First-principles data

compound  space group  case  method  theoretical minimum vertical band gap [eV]
KMgSbCl6  P312  (11-20) surface, 6.7 Å film  r²SCAN  4.024